First-principles data

Ba1 Pb1 S1 Se1 (R3m, no. 160), (11-20) surface, 9.0 Å film | WC | conduction band minimum below the vacuum level 1.9 eV
Ba2 O6 Pb1 Zr1 (Fm-3m, no. 225), neutral lead-on-barium antisite, 40-atom cell, from the pure elements | DFT-r2SCAN (remark: doubtful: it includes the strain energy of another functional's geometry) | E_form 4.6 eV
GaP (gallium phosphide), (110) surface, 5.8 Å film | DFT-PBEsol | conduction band minimum below the vacuum level 5.1 eV; vs lab value: electron affinity = 3.45 eV (single crystal, (110) face, cleaved surface, approximate preliminary value, photoemission)
B3N2P (Imm2) | rSCAN (remark: doubtful: it includes the strain energy of another functional's geometry) | ΔHf -0.6 eV/atom